Task: estimate the r²SCAN+rVV10 result for the band of the bend of CH bonded to two C and Hf (the 7th highest in wavenumber of 7 such; 2 modes per cell) at the reacting site after the step O-H* + Hf(MeCp)2Me(OMe) → O-Hf(MeCp)Me(OMe)* + MeCpH on α-cristobalite SiO$_2$(101) with a single-silanol density of 4.9 nm⁻² (1.6 nm² per periodic cell) (remark: such values missed their lab check in r2SCAN+rVV10; the product may have lower forms).
Answer: min. harmonic freq. in the band 812 cm^-1 and max. harmonic freq. in the band 825 cm^-1

Task: estimate the r²SCAN+rVV10 result for the band of the rock of CH3 bonded to Mo and Si (the lower in wavenumber of 2 such; 3 modes per cell) at the reacting site before the step F* + SiMe3* → SiMe3F (earlier: SiMe3F dissociates at its bond to F) on Mo(110) with no preadsorbed species (1.1 nm² per periodic cell) (remark: such values missed their lab check in r2SCAN+rVV10).
Answer: min. harmonic freq. in the band 706 cm^-1 and max. harmonic freq. in the band 765 cm^-1

Q: What does r²SCAN+rVV10 give for the band of the antisymmetric deformation of CH3 bonded to Si (6 modes per cell) at the reacting site after the step O-H* + SiMe3(NMe2) → O-SiMe3* + HNMe2 on Si(111), with one OH on each top Si atom (1.2 nm² cell) (remark: an idealized termination; the product may have lower forms)?
A: The min. harmonic freq. in the band is 1434 cm^-1, the max. harmonic freq. in the band is 1472 cm^-1, the harmonic vibrational frequency for an electric field normal to the surface is 1467 cm^-1 and the band position (harmonic, electric vector parallel to the surface) is 1453 cm^-1.

Task: estimate the r²SCAN+rVV10 result for the band of the umbrella of CH3 bonded to N (2 modes per cell) at the reacting site before the step N-Hf(NH2)(NEtMe)2* + NH3 → N-Hf(NH2)2(NEtMe)* + HNEtMe (earlier: Hf(NEtMe)4 binds at N-H and loses NEtMe as HNEtMe, then NH3 replaces the grafted group's NEtMe with NH2, releasing HNEtMe) on β-Si$_3$N$_4$(0001) with 6.0 NH$_2$/nm² and 6.0 NH/nm² (1.5 nm² per periodic cell) (remark: such values missed their lab check in r2SCAN+rVV10).
Answer: min. harmonic freq. in the band 1430 cm^-1 and max. harmonic freq. in the band 1436 cm^-1

Q: What does r²SCAN+rVV10 give for the band of the Ge-S stretch of SH bonded to Ge (4 modes per cell) on SH/H-terminated Ge(100)-(2×1) (one of each per dimer, all SH on the same side of the dimer row) (1.3 nm² per periodic cell)?
A: The min. harmonic freq. in the band is 359 cm^-1 and the max. harmonic freq. in the band is 383 cm^-1.